| crystal | theory | hole mass (harmonic mean over directions) [m_e] |
|---|---|---|
| ilmenite-type MgGeO3 | LDA | 1.905 |